According to r2SCAN ΔSCF on r2SCAN+rVV10 geometries, a surface Ti atom (bonded to 5 N, and to Cl and W of the adsorbate; level with the adsorbate-free surface's top heavy atom) beside reacted WCl6 (split into Cl4W (on N and Ti) and 2 × Cl (on Ti)) on bare TiN(100) (coverage 0.86 per nm²) (remark: its lab check passed, but had no case like this; its calibration, in a metal, may not carry over; other products may be lower) has a Ti 2p3/2 BE (vs. EF, one-point calibration to experiment) of 454.83 eV.